formula  symmetry  case  method  remark  electron band mass [m_0]
TlLa2RbSe4  P-6m2  -  r2SCAN meta-GGA  -  0.97
C6H6S6  P21/c  +2.4% uniaxial strain along [010], other dimensions held  HSE06+D3  doubtful: a control may not isolate what it is meant to, or may not be quite as described  1.57
AlIn3P3As  P3m1  -2.25% biaxial strain in the (0001) plane, other dimensions held  r2SCAN+D4  doubtful  0.12
Ag4SiGeS6  Cm  at 8 GPa  DFT-LDA  doubtful  0.45